Simulation summary

Calculations on HfZr2TiO8 in Pm (at 1.5 GPa) with WC yield a computed smallest direct gap of 3.654 eV.